ωB97M-V/SMD//B3LYP-D4 with no outer waters run on [MnF3(H2O)3]⁻(aq), distorted octahedral, sextet finished: Wiberg bond order from Mn to F = 0.23, Wiberg bond order from Mn to water = 0.10